{"formula": "GaAlS3", "sg": "C2/m", "case": "(001) surface, 20.3 Å film", "xc": "PBE+D3", "remark": "doubtful: it includes the strain energy of another functional's geometry", "E_surf [J/m^2]": 0.81}
{"formula": "Ca2PI(11-20) surface", "sg": "R-3m, no. 166", "case": "17.2 Å thick film", "xc": "AM05", "remark": "doubtful: it includes the strain energy of another functional's geometry", "E_surf [J/m^2]": 0.76}